formula  space group  case  theory  calculated band gap Eg [eV]
Mg5RhHg  C2/m  -  HSE  0.0
Co2Pt  -  thin (001)-oriented layer, about 11 Å thick  r²SCAN  0.0
hexagonal AsSeCl  P63mc  -  HSE06+D3(BJ)  1.7
monoclinic Co3NiCu10  C2  -  r²SCAN  0.0